crystal, symmetry, functional, result
C16H11ClN2O4, P-1, r2SCAN+rVV10, electric field gradient (EFG) Vzz at chlorine nuclei 36.1 ×10²¹ V/m²; asymmetry parameter η of the Cl EFG tensor 0.26; Cl quadrupolar coupling constant CQ (absolute value) 71.4 MHz; max. NQR freq. (Cl) 36.1 MHz
Cs2ThAt6, #225, r2SCAN+rVV10, formation energy -1.38 eV/atom
BaSrAg, C2/m, r²SCAN, single-crystal elastic constant C46 -1.0 GPa
La11Fe4Ge6, #12, r²SCAN, per-atom electron population of the occupied La(5d) states 2.2; barycentre of the filled part of the La 5d band referenced to the Fermi energy -1.62 eV; per-atom electron population of the occupied La(4f) states 0.2; barycentre of the filled part of the La 4f band referenced to the Fermi energy -1.15 eV; per-atom electron population of the occupied Fe(3d) states 6.6; barycentre of the filled part of the Fe 3d band referenced to the Fermi energy -2.58 eV
β-rhenium(IV) chloride, #13, r2SCAN+rVV10, "bandgap pressure coefficient αP -60.6 meV/GPa; calculated band gap volume deformation potential 0.94 eV; calculated slope of the minimum direct gap vs. ln(V/V0) 0.59 eV; relative change in magnetic moment per unit volumetric strain, (dM/M)/(dV/V) 0.21; bulk modulus 15.5 GPa"
Sr2PdSi2, C2/m, r²SCAN, nearest-neighbour Si–Si distance 2.32 Å; minimum palladium–silicon bond distance d_min 2.50 Å; minimum strontium–silicon bond distance d_min 3.14 Å
Zr4NiIr, #97, r²SCAN, formation energy -0.52 eV/atom
Sc6Fe2Rh, #71, r²SCAN, largest sphere-integrated spin magnetisation 2.27 μB
TlMgTeI, P3m1, r2SCAN+rVV10, energy spacing of the two uppermost valence bands 0.61 eV
C3H5F5N2O2V2, #4, r2SCAN+rVV10, effective density of states at the valence band edge at 300 K 2.2e+21 per cm³; splitting between the top valence band and the next same-spin band 0.00 eV; separation of the valence-band edges of the two spin channels 0.06 eV
Y3TiO5(OH)3, #11, r²SCAN, minimum oxygen–hydrogen bond distance d_min 0.97 Å; minimum titanium–oxygen bond distance d_min 1.78 Å; minimum yttrium–oxygen bond distance d_min 2.22 Å
MgIrP, #14, r²SCAN, "unscreened Drude plasma frequency ħω_p 1.99 eV; minimum principal-axis bare plasma energy ħω_p,min 1.72 eV; energy of the lowest-lying plasmon 20.93 eV; solar absorptance αs (opaque) 53 %; luminous transmittance of a 10 nm thick film 29 %; hyperbolic window width 0.00 eV"